crystal & space group & functional & result \\
\hline
Ag₂PbTe₃ & P-3m1, trigonal & r2SCAN+rVV10 & density 8.23 g cm⁻³; E_hull (compound itself excluded from the hull) 79 meV per atom; cohesive energy per atom 2.95 eV/atom; DOS at EF 0.64 per eV per atom \\
InTh₂N₃ & P3m1, trigonal & r²SCAN & density 8.63 g cm⁻³; E_hull (compound itself excluded from the hull) 245 meV per atom; cohesive energy per atom 5.97 eV/atom \\